Calculated properties

spin-polarized r2SCAN+rVV10 on geometries relaxed without spin predicts that a shorted capacitor of tetragonal (P42/nmc) ZrO2 (100) between O-ended IrO2(100) electrodes (8 cation planes thick, clamped to the polar phase's lattice, pseudocubic indices, fourfold axis in the plane along the polar phase's long axis, rutile IrO2 strained to fit the film, single domain) (remark: not checked against measurements; an electrode reconstructed in the reference capacitor; an interface reacted in the reference capacitor; the film didn't stay polar in the reference capacitor) has an energy relative to the same capacitor with a film that started polar of -1 meV per formula unit.
binary-encounter-Bethe (BEB) theory on G0W0 levels//ωB97X-D3(BJ) predicts that gaseous MoO2(Me-amd)2 (name: bis(N,N'-dimethylacetamidinato)dioxomolybdenum) (remark: not checked against measurements) has an electron-impact ionization rate coefficient (Maxwellian electrons, kT = 2 eV) of 1.3e-15 m³/s, an electron-impact ionization rate coefficient (Maxwellian electrons, kT = 3 eV) of 9e-15 m³/s, an electron-impact ionization rate coefficient (Maxwellian electrons, kT = 5 eV) of 5.4e-14 m³/s and an electron-impact ionization rate coefficient (Maxwellian electrons, kT = 10 eV) of 2.7e-13 m³/s.
r2SCAN+rVV10 predicts that WSe2 (P63/mmc) (2H polytype, in shear on (10-10) along [-12-10], other stresses relaxed) has a strain energy (at 1.4% shear strain) of 1.0 meV/atom, a strain energy (at 3.5% shear strain) of 6.3 meV/atom, a strain energy (at 7% shear strain) of 24.7 meV/atom, a strain energy (at 10.5% shear strain) of 53.8 meV/atom, a strain energy (at 14% shear strain) of 91.4 meV/atom and a strain energy (at 17.5% shear strain) of 134.9 meV/atom.
HSE06 on r2SCAN geometries predicts that a Ga atom (bonded to 4 O at 1.85 to 1.88 Å) (the lower in coupling of 2 such) in amorphous indium-gallium oxide (1:5 In:Ga) (defect-free, melt-quenched sample 5) (remark: such values missed their lab check; a learned potential made the glass) has a quadrupole coupling C_Q of ⁷¹Ga of 6.7 MHz.
ωB97M-V//r2SCAN+rVV10 predicts that C2H6 on pristine hexagonal wurtzite ZnO(10-10) (adsorbed as the whole molecule, 0.75 per square nanometre) has an adsorption energy (negative if bound) of -0.45 eV.
r2SCAN+rVV10 + transition-state theory with a kT/h prefactor gives a near-interface O_3≡Si• defect in the nitrided SiO2/Si-strained Si0.75Ge0.25(110) stack (6.1 Å into the amorphous SiO2 from interface 1, total charge 0, reaction: Si• + H2O → Si-OH + H) (remark: one path at one site in one model; the bonds that change differ from those named; only one step of a longer route, starting from an intermediate; the products have a lower arrangement; not checked against measurements) a log10 of the zero-point-corrected reverse rate per second (at 125 °C) of 3.7 and a log10 of the zero-point-corrected reverse rate per second (at 400 °C) of 7.7.
RPBE//r2SCAN+rVV10 predicts that the etch step (*Ge)2(*GeF)GeF + Br2(g) → (*Ge)2GeBrF + *GeBrF (Br2 breaking the Ge-Ge dimer bond) on dimerized Ge(100)-(2×1) with one terminal Ge-F bond per dimer atom (simulation cell of 1.28 nm²) (remark: r2SCAN+rVV10 missed its lab check on barriers; a lower path may exist; a state is metallic, and so sensitive to the k-mesh; its electronic state is in doubt) has an activation barrier (from the adsorbed state) of 0.88 eV, a transition-state energy (relative to the separated reactants) of 1.01 eV, a reverse barrier of 2.69 eV and an overall barrier (largest rise from any state to a later one) of 1.01 eV.
HISS gives O at the site of a nitrogen dangling bond with three Ga neighbours, near the interface of a HfO2 on GaN(0001) stack (depth 1.2 Å in the GaN, N-polar (000-1) face against HfO2, interface 2) (remark: one site in one model; not checked against measurements) a passivation reaction energy (negative if exothermic) exchanging atoms with O2 molecules and N2 molecules (Fermi level at mid-gap of GaN) of -3.79 eV.